## MgPtIn [Pnma]
r²SCAN results
formation energy: -0.66 eV per atom